First-principles data

formula & space group & system & functional & remark & result \\
\hline
orthorhombic Ti4GeN2 & Cmcm & - & Meep, on r²SCAN & - & wire-grid polarizer extinction ratio at 248 nm 31.8 dB; WGP transmittance at 248 nm 44 % \\
orthorhombic Ni5GaAl2 & Cmmm & - & G0W0 from r²SCAN & - & G0W0 electron lifetime at 2 eV 5.8 fs; mean free path for inelastic scattering of 2 eV electrons at the G0W0 level 6.3 nm; mean free path for inelastic scattering of 5 eV electrons at the G0W0 level 2.1 nm; G0W0 hole lifetime at 2 eV 3.6 fs; G0W0 hole inelastic mean free path at 2 eV 0.4 nm \\
hexagonal HfBe2 & P6/mmm & wavelength: 555, thickness: 200 & PBEsol, from the optical spectrum & - & plasma frequency of the Drude term 5.20 eV \\
trigonal Fe3GaSi2 & P-3m1 & - & r²SCAN & - & shear modulus μ 143 GPa; elastic modulus 360 GPa \\
(211) tetragonal Ta8Ir surface & I4/mmm & - & r²SCAN+rVV10 & - & vacuum work function 4.2 eV \\
tetragonal Ti3Ge2 & P4/mbm & - & PBEsol & - & calculated band gap 0.0 eV \\
Ba2Mn2O5 & Cmcm & - & r²SCAN+U & - & site magnetic moment (max.) 3.07 μB; μ_0M_s 0.00 T; magnetic energy difference ΔE = E_other − EFM (lowest-energy other order) -198 meV per magnetic atom \\
monoclinic Sr2Hf3O8 & C2/m & gap: own, wavelength: 589, thickness: 500 & r²SCAN with independent particles and r²SCAN's gap, at long wavelengths & - & static refractive index in the independent-particle approximation 1.93; Δn(ω→0) in the IPA 0.083 \\
monoclinic In6Se7 & P2_1/m & - & r²SCAN & - & incompressibility 38 GPa \\
chalcopyrite magnesium germanium arsenide & - & - & r²SCAN+rVV10 & - & mean atomic volume 24 Å3/atom \\
pseudowollastonite-type barium germanate & - & - & Meep, on r²SCAN with the gap of HSE06 & - & wire-grid polarizer extinction ratio at 193 nm 3.9 dB; WGP transmittance at 193 nm 76 % \\
trigonal Li2MnTi3O8 & P31c & - & r²SCAN+U & without LO-TO splitting & maximum zone-center phonon frequency (no LO-TO splitting) 790 cm⁻¹ \\